BaAlTe2F in P4/mmm, on the lattice of BaScTe2F | HSE | calculated band gap 0.00 eV
tetragonal NiMoV2 in #123, at p = 3 GPa | r²SCAN | density of states within about 0.2 eV of the Fermi level 1.221 states/eV per atom